* rearrangement of Hf(NH)F4* into Hf(HF)NF3* on the Hf/N termination of HfN(100): rev-vdW-DF2 (remark: this method puts whole depositions too far uphill) reaction energy with each species adsorbed separately 2.67 eV
* bare Cu2O(111), reaction WF6 → WF5* + F* (dissociative adsorption), slab area 1.24 nm² per cell: RPBE//r²SCAN+rVV10 (remark: not checked against measurements; other bonds change too) ΔE_rxn (separated reactants → product) -0.19 eV